bare Ta(110) surface, ordered monolayer of the carboxylic acid C12H24O2 (R-COOH → RCOO* + ½ H2, R = undecyl), coverage 4.35 molecules nm⁻², 1 per surface cell by optB88-vdW on rev-vdW-DF2 geometries (remark: not checked against measurements; noisy by about 0.05 eV) -> work function of the uncoated surface 4.99 eV